Calculated properties

When a surface O atom (bonded to Ru, and to Si of the adsorbate; 0.9 Å above the adsorbate-free surface's top heavy atom) beside reacted SiBr4 (split into Br2Si (on O and Ru) and 2 × Br (on Ru)) on Ru(0001)-p(2×2)-O (θ = 1/4, hcp sites) (θ = 0.99 nm⁻²) is calculated with r2SCAN on r2SCAN+rVV10 geometries (remark: other products may be lower), the atoms-in-molecules (AIM) charge on O in the ground state is -1.32 e and the net Bader charge of the core-ionized oxygen atom, core-hole charge included is -0.85 e.

We ran PBEsol ΔSCF on r2SCAN+rVV10 geometries on a C atom (in C2H4O; bonded to 3 H and C) of reacted MeCHO (inserted into a surface Si-O bond) on a-SiO<sub>2</sub> (4.1 OH/nm²) (θ = 0.69 nm⁻²) (remark: not checked against measurements; one small patch, and a learned potential made the glass; the surface is metastable, as it has a lower form; other products may be lower) and found that its core-level C 1s binding-energy shift (relative to C bonded to 3 H and C in gaseous MeCHO) is -1.05 eV.

We ran r2SCAN+rVV10 on an I atom (in HfI2; bonded to Hf, and to Hf of the surface; accepting an H bond from O) of the adsorbed product of the step O-H* + O-HfI3* → (O)2HfI2* + HI (earlier: HfI4 binds at O-H and loses I as HI) on OH-terminated m-HfO<sub>2</sub>(-111) (terminal OH: 2.3 nm⁻², bridging OH: 2.3 nm⁻²) (θ = 0.76 nm⁻²) (remark: the product may have lower forms) and found that its bond length d(I-Hf) is 2.93 angstrom, its I–Hf(surf) bond length is 3.21 angstrom, its H···A hydrogen-bond length (accepted from O) is 2.63 angstrom and its height above the topmost non-hydrogen atom of the adsorbate-free surface is 1.4 angstrom.

We ran DD-RSH-CAM on Sn on Pb's site in PbZrO3 (space group Pbam) (on the 4g site with 4 O neighbours at a mean 2.50 Å) (remark: a charge may not be stable; the carriers may be the host's own) and found that its trap level E<sub>t</sub> − E<sub>v</sub> (0/2-) is 4.18 eV and its trap depth E<sub>c</sub> − E<sub>t</sub> (0/2-) is 0.20 eV.

We ran r2SCAN+rVV10//rev-vdW-DF2 on CH<sub>3</sub>C(O)<sub>2</sub>CHC(CH<sub>3</sub>)O_ads on cobalt (0001) (remark: the same calculation in rev-vdW-DF2 missed its lab check) and found that its formation energy relative to CH<sub>4</sub>(g), H<sub>2</sub>O(g) and H<sub>2</sub>(g) is 4.35 eV.

When an O atom (bonded to 3 Ga at 1.88 to 2.02 Å) in non-crystalline In–Ga–Zn oxide with [In]:[Ga]:[Zn] = 1:4:1 (pristine, quenched model 1) is calculated with LAK on r2SCAN geometries (remark: such values missed their lab check; a learned potential made the glass), the electric quadrupole coupling constant C_Q of the O-17 nucleus is 4.21 MHz.

We ran LAK on r2SCAN geometries on an O atom (bonded to 2 In, 1 Ga and 1 Zn; to 1 In, 1 Ga and 1 Zn without the defect; 3.12 Å from the defect) at interstitial H (charge +1; as a hydroxyl; nearest metals Ga at 2.4 Å, Zn at 2.5 Å, In at 2.5 Å, Zn at 2.7 Å and In at 2.7 Å) in non-crystalline In–Ga–Zn oxide with [In]:[Ga]:[Zn] = 4:2:3 (remark: such values missed their lab check; a learned potential made the glass) and found that its electric quadrupole coupling constant C_Q of the O-17 nucleus is 4.39 MHz.

We ran rev-vdW-DF2 on the reaction SiCl* + H* → HCl* + Si* on Co/Si-terminated CoSi(100) and found that its r(Si···Cl) of the scissile bond in the transition structure is 3.53 angstrom, its TS Cl···H distance (bond formation) is 1.52 angstrom, its transition-state imaginary-mode wavenumber with immobile slab atoms, sign dropped is 681 cm^-1, its net Bader charge of the adsorbate at the transition state is -0.05 e and its E<sub>ZPE</sub>(TS) − E<sub>ZPE</sub>(IS) is -0.08 eV.

When CHC* → CH* + C* on Rh(111) is calculated with optB88-vdW//rev-vdW-DF2 (remark: the same calculation in rev-vdW-DF2 missed its lab check), the forward activation barrier from the adsorbed reactant is 0.86 eV.

When the reaction Ga* + 3 F* + 2 Al(CH3)3(g) → GaF(CH3)2(g) + 2 AlF(CH3)2(g) at the added Ga atom (originally bonded to 6 F) on GaF<sub>3</sub>(01-12) surface with one added formula unit of GaF<sub>3</sub> (periodic surface cell, 2.01 nm² in area) is calculated with rev-vdW-DF2//r2SCAN+rVV10 (remark: r2SCAN+rVV10 missed its lab check on which materials etch), the overall energy of reaction per atom etched is -0.57 eV.

We ran RPBE on Heusler ScNi<sub>2</sub>Ga (remark: not checked against measurements; the phonons aren't converged) and found that its electron-phonon coupling strength λ is 0.457, its transport electron-phonon coupling constant λ<sub>tr</sub> is 0.515 and its ω<sub>log</sub> is 11.0 meV.

When dichlorobis(cyclopentadienyl)hafnium adsorbed on W native oxide, modeled as a-WO<sub>3</sub> with 4.1 OH/nm² (1.46 nm² of surface per supercell) is calculated with HSE06-D3(BJ)//r2SCAN+rVV10 (remark: not checked against measurements; one patch of a glass that a learned potential made), the adsorption energy of the intact molecule, negative when bound is -1.24 eV.